Computed values

Compound	Symmetry	Theory	Result
Ru₄Rh₅	I4/mmm	DFT-r2SCAN	spectral width of the hyperbolic regime 0.00 eV; mean imaginary part of the interband dielectric function from 800 to 2500 nm 119
Y₂Ge₂Bi	P4/mbm	DFT-r2SCAN	modulus of elasticity in shear 15.1 GPa; Young modulus 42.5 GPa; Poisson's ratio 0.40; crystal density 7.28 g/cc; bulk modulus of elasticity 73.3 GPa; universal anisotropic index 4.9
ZnZr2F11	C2/c	DFT-HSE06	calculated electronic band gap 2.2 eV
PuPdSn	P6₃/mmc	DFT-r2SCAN	density of states at the Fermi energy including spin-orbit interaction 0.62 per eV per atom
C₈H₅Mn₂NO₈	P-1	r²SCAN+rVV10	occupation n_2p per C atom 2.0; normalized first moment of the occupied C 2p projected density of states about the VBM -7.09 eV; occupation n_2p per O atom 4.8; normalized first moment of the occupied O 2p projected density of states about the VBM -5.56 eV
TaMo₃Ga₂C₂	P3m1	DFT-r2SCAN	nearest-neighbour Mo–C distance 2.11 Å; nearest-neighbour Ta–C distance 2.17 Å; nearest-neighbour Mo–Ga distance 2.72 Å
Ba₄SrPt	Cmcm	DFT-r2SCAN	density of states at the Fermi energy including spin-orbit interaction 0.72 per eV per atom
Sc₄Zr₂In₃N₃	C2/c	DFT-r2SCAN	average volume of scandium atoms by Bader partitioning 11.0 Å3; average volume of zirconium atoms by Bader partitioning 15.4 Å3; average volume of indium atoms by Bader partitioning 30.2 Å3; average volume of nitrogen atoms by Bader partitioning 14.1 Å3
LiIn₂TiCl₆	P-1	r²SCAN+U	Néel temperature TN 2.2 K; TMF 3.1 K; Weiss temperature -3.2 K; magnon bandwidth 1.7 meV; maximum spin-wave velocity 1.3 km s⁻¹; slowest magnon speed 0.48 km s⁻¹
Y₂CuIn₈	P4/mmm	DFT-r2SCAN	occupation n_5p per In atom 2.0; occupied In 5p band center relative to the Fermi level -3.34 eV
V₂Ni₈As	C2/m	DFT-r2SCAN	g(EF) 0.91 per eV per atom
ScGeNbO₆	P4₂nm	DFT-r2SCAN	nearest-neighbour Ge–O distance 1.89 Å; nearest-neighbour Nb–O distance 1.94 Å; nearest-neighbour Sc–O distance 2.07 Å
LuIn₂Sn	P4/mmm	DFT-r2SCAN	formation enthalpy -0.4 eV per atom
orthorhombic KGdF₄	-	DFT-r2SCAN	Gd quadrupolar coupling constant CQ (absolute value) 131 MHz; highest NQR transition frequency for Gd 71.8 MHz
SrDyIO₆	P-31c	DFT-r2SCAN	n-type DOS effective mass 0.69 m_e; effective density of states in the conduction band at 300 K 1.4e+19 cm^-3; splitting between the lowest and second-lowest conduction bands 0.37 eV; mh* 6.0 m_e; DOS effective mass m*_DOS (holes) 9.1 m_e; effective density of states in the valence band at 300 K 6.9e+20 cm^-3
Sc3Mg3PtAu2	P-62m	DFT-r2SCAN	visible transmittance T_vis at a film thickness of 10 nm 34 %; spectral width of the hyperbolic regime 0.00 eV; mean imaginary part of the interband dielectric function from 800 to 2500 nm 38
La₂CuRuO₆	C2/m	DFT-r2SCAN	calculated electronic band gap 0.0 eV
Ce₂Ni₂In	P4/mbm	DFT-r2SCAN	occupation n_5s per In atom 1.1; occupied In 5s band center relative to the Fermi level -5.67 eV; occupation n_5p per In atom 2.0; occupied In 5p band center relative to the Fermi level -1.99 eV
LaRhZn	Pnma	DFT-r2SCAN	Vzz(La) 4.10 ×10²¹ V/m²; η of the EFG at La 0.67; La quadrupolar coupling constant CQ (absolute value) 20.4 MHz; highest NQR transition frequency for La 4.17 MHz; Vzz(Rh) -9.49 ×10²¹ V/m²; η of the EFG at Rh 0.71
MgSn₃Br₂Cl₆	C2/m	r²SCAN+rVV10	E_hull 85 meV atom⁻¹; cohesive energy 3.22 eV per atom; crystal density 3.61 g/cc; ΔHf (incl. SOC) -1.287 eV per atom
Pd₈Zn₂Se	P4/mmm	DFT-r2SCAN	stiffness matrix element C11 194 GPa; stiffness matrix element C12 138 GPa; stiffness matrix element C13 143 GPa; stiffness matrix element C33 182 GPa; stiffness matrix element C44 61.7 GPa; stiffness matrix element C66 71.0 GPa
YRu₂	Fd-3m	DFT-r2SCAN	Vzz(Y) 0.00 ×10²¹ V/m²; Vzz(Ru) -1.99 ×10²¹ V/m²; η of the EFG at Ru 0.00; Ru quadrupolar coupling constant CQ (absolute value) 22.1 MHz; highest NQR transition frequency for Ru 6.64 MHz
Ca₂AuN	R3m	r²SCAN shifted to the HSE06 gap	calculated offset of the absorption onset above the band gap 0.18 eV; direct absorption edge (α = 10 μm⁻¹) 1.54 eV; direct absorption coefficient at 589 nm 37 per μm; ideal solar cell efficiency for a 0.5 μm thick absorber with direct absorption only 26.5 %
CaRh₆GeAs₃	P-6m2	DFT-r2SCAN	Fermi-level DOS projected onto Ca 3d orbitals (per eV per Ca atom) 0.17; Fermi-level DOS projected onto Rh 4d orbitals (per eV per Rh atom) 0.58; Fermi-level DOS projected onto Ge 4s orbitals (per eV per Ge atom) 0.033; Fermi-level DOS projected onto Ge 4p orbitals (per eV per Ge atom) 0.15; Fermi-level DOS projected onto As 4s orbitals (per eV per As atom) 0.033; Fermi-level DOS projected onto As 4p orbitals (per eV per As atom) 0.25